Simulation summary

formula & space group & case & theory & remark & result \\
\hline
MnPtPd2 & P4/mmm & on the lattice of MnPtNi2 & rMS-RPBEl & - & total magnetic moment per atom 1.0 μ_B/atom \\
L12 Pt3Ti & - & -2% uniaxial strain parallel to [110] & PBEsol & doubtful & DOS near E_F (about ±0.2 eV) 0.451 states/eV per atom; Fermi velocity averaged over the Fermi surface 2.491 10⁵ m/s \\
ordered Mg0.375Hg0.625S & R3m & under 2 GPa & r²SCAN & - & mean atomic volume 24 Å³ per atom \\
AuSr2LiO4 & P4/mmm & (001) in-plane biaxial strain of +2%, no out-of-plane cell relaxation & mBJ & - & average electron effective mass 1.30 mₑ \\
Co4Ru2MoNb & Cmmm & - & SevenNet-0 (machine-learned potential) & - & bulk modulus B 228 GPa \\
PtFeTaTi & F-43m & using the TiTaFeCo cell parameters & LDA & - & total magnetic moment per atom 0.2 μ_B/atom \\
potassium ytterbium selenide & P63/mmc & - & HSE06 & 4f levels left out & computed E_gap 2.9 eV \\
AlCsTe2 & Immm & under 8 GPa & DSH & - & computed E_gap 2.0 eV \\